First-principles data

Within r2SCAN, antimony incorporated on the zinc sublattice in ZnTe in F-43m, no. 216 (minimum-energy configuration at every charge state) (remark: not checked against measurements) is found to have a (0/+1) CTL above the VBM of 1.10 eV, a shift per unit pressure of the (+1/0) defect level measured from the valence band edge, ET − EV of -34 meV/GPa and a rate of change with pressure of EC − ET for the (+1/0) level of 135 meV/GPa. Within DD-RSH-CAM, antimony incorporated on the gallium sublattice in AlGa7As8 in F-43m, no. 216 (atomically ordered alloy, substitution at the 4a Wyckoff site, 4 neighbouring As atoms, average site–As distance 2.46 Å) (remark: spin-orbit coupling matters here, and is left out) is found to have a (+1/+2) CTL above the VBM of 0.89 eV, a (+1/+2) CTL below the CBM of 0.82 eV, a (0/+1) CTL above the VBM of 1.22 eV and a (0/+1) CTL below the CBM of 0.49 eV.